Calculated properties

Ba2SF2 in P-3m1 | DFT-PBEsol | Voigt–Reuss–Hill shear modulus 25.17 GPa | Young's modulus (Voigt–Reuss–Hill average) 65.30 GPa | second-order elastic constant C11 83.04 GPa | second-order elastic constant C12 35.57 GPa | second-order elastic constant C13 39.63 GPa
Sr2FeO2F2 in I4/mmm, -2.4% [110] uniaxial strain | DFT-PBEsol | total magnetic moment per atom 0.4 Bohr magnetons per atom
rhombohedral Sb in R-3m, -0.5% (11-20) biaxial strain | DFT-r2SCAN | frequency of the lowest Γ-point optical mode (negative values denote imaginary frequencies) 111.0 1/cm
Y3PdLiAg in I4/mmm | MACE-MPA-0 (machine-learned potential) | polycrystalline shear wave velocity 2.125 km s⁻¹ | Debye characteristic temperature from elastic data 246.2 K